DFT results

Th$_5$PSe$_4$ (space group I4/mmm, tetragonal); r²SCAN; bulk modulus K: 107 GPa